At the CCSD(T)//ωB97X-D3(BJ) level, I⁻ production by DEA to gas-phase SiFI3 with SiFI2 as the neutral fragment (remark: not checked against measurements) shows a thermochemical threshold Eth(0 K) of 0.00 eV.
According to r2SCAN-D4//ωB97X-D3(BJ), the Ga⁺ + PH3 + 2e⁻ product channel in the electron ionization of gas-phase Ga(PH3) (remark: not checked against measurements) has a thermochemical threshold Eth(0 K) of 6.54 eV.
At the r2SCAN-D4//ωB97X-D3(BJ) level, dissociative electron ionisation of an isolated SiH2FI molecule giving neutral SiH2I, F⁺ and 2 outgoing electrons (remark: not checked against measurements) shows a thermochemical threshold Eth(0 K) of 23.76 eV.
At the ωB97M-V//ωB97X-D3(BJ) level, the gas-phase dissociative electron attachment e⁻ + Sc(MeCp)2 → Sc(MeCp) + MeCp⁻ (remark: not checked against measurements) shows a thermochemical threshold Eth(0 K) of 2.89 eV.